Simulation summary

## OH-terminated amorphous SiO2 (4.1 OH nm⁻²), RuO4 adsorbed on a full inhibitor layer of trimethoxy(propyl)silane (bound by Si(nPr)(OMe)3 + H* → SiC5H13O2* + CH4O; 2.8 per nm²), 1.45 nm² surface unit cell, gas-phase pressure of 10 Pa
transition-state theory on optB88-vdW//r2SCAN+rVV10 results
remark: not checked against measurements; one patch of a glass that a learned potential made; the slab has a lower form; with estimated vibrations
log10 of the equilibrium fractional coverage by the intact molecule, ignoring reactions (250 °C): -8.0